Calculated properties

[GGA-PBEsol] Pt2Pd2Se4Te3S, two-dimensional (2D) nanosheet (remark: doubtful: it includes the strain energy of another functional's geometry): energy of mixing from PtPdSe2S2 and PtPdSe2Te2 as such sheets = 4.838 meV/atom